First-principles data

| Compound | Symmetry | System | Functional | Result |
|---|---|---|---|---|
| titanium(III) nitride (TiN) | #225 | vacancy-assisted Bi migration, occupying the Ti lattice site, associated with a missing Ti atom | DFT-r2SCAN | Bader charge on Bi in the most stable configuration 1.69 e; magnetic moment of Bi in the lowest-energy state 0 μB; ΔV_rel (ground state) 11.2 Å3; nearest bismuth-nitrogen separation in the lowest-energy state 2.18 Å |
| metallic silver (Ag) | #225 | substitutional Bi impurity | DFT-r2SCAN | Bi Bader charge 0.19 e; Bi magnetic moment 0 μB; defect relaxation volume 12.4 Å3; minimum Bi-Ag distance 2.99 Å |